Computed values

Q: What does HSE06+D3 give for H5NBr2 (Imm2) (at 4 GPa)?
A: The lowest optical phonon at the zone centre (negative if imaginary) is 87.60 cm⁻¹.

Task: estimate the PBEsol result for NiLa2P2 (I4/mmm).
Answer: lowest optical phonon at the zone centre (negative if imaginary) 56.66 cm⁻¹